Calculated properties

DFT (PBE) run on rhombohedral Ba3CaMg2B3O9F3 (space group R3) (remark: doubtful) finished: harmonic mean of the directional hole effective masses = 4.665 m_e
PET-OMat-S (machine-learned potential) run on ZrAsBr, ultrathin sheet, +1.2% uniaxial strain in its plane, at right angles to a shortest lattice vector finished: strain energy = 0.951 meV/atom, uniaxial stress (tension positive) = 0.580 N/m